Computed values

Ag3AlGe2 in P63/mmc, #194
functional: r2SCAN
formation energy: 0.18 eV/atom

ScGeBO5 in P-1
functional: r2SCAN
formation energy: -2.68 eV/atom

FeO2 in Pbcn
functional: r2SCAN
formation energy: -1.38 eV/atom

Mn2FeMoO6 in P1
functional: r2SCAN+U
formation energy: -1.94 eV/atom

HB3O5 in P21
functional: r2SCAN
formation energy: -2.26 eV/atom

AuSn2SiAs3 in R3m, #160
functional: r2SCAN+rVV10
formation energy: 0.04 eV/atom

BaLa2SnTe2 in C2/c
functional: r2SCAN
formation energy: -1.57 eV/atom

Cu2As in Amm2, no spin
functional: r2SCAN+rVV10
formation energy: 0.09 eV/atom

MgHfAl in P3
functional: r2SCAN
formation energy: -0.28 eV/atom

In2RuMoSe6 in P-1, #2
functional: r2SCAN+rVV10
formation energy: -0.46 eV/atom

ScAuGe in Pnma, #62
functional: r2SCAN+D4
formation energy: -0.77 eV/atom

Cu5AlSi in P21/m, #11
functional: r2SCAN
formation energy: -0.11 eV/atom

GeN in R-3m, #166
functional: r2SCAN
formation energy: 0.08 eV/atom

FeAlO3 in Pna21
functional: r2SCAN+U
formation energy: -2.53 eV/atom

Sc3AlO6 in R-3, #148
functional: r2SCAN
formation energy: -3.72 eV/atom

Ca2AlVO6 in Cc, #9
functional: r2SCAN
formation energy: -3.12 eV/atom